First-principles data

Q: What does DFT-HSE06 give for ordered PbS$_{0.125}$Se$_{0.875}$ (P$\bar{6}$m2, #187)?
A: The volume is 35.5 Å³ per atom.

Q: What does vdW-DF2 give for monoclinic ZrO$_2$ (shear strain of +4.5% between the [100] and [010] directions)?
A: The electron effective mass is 2.30 electron masses.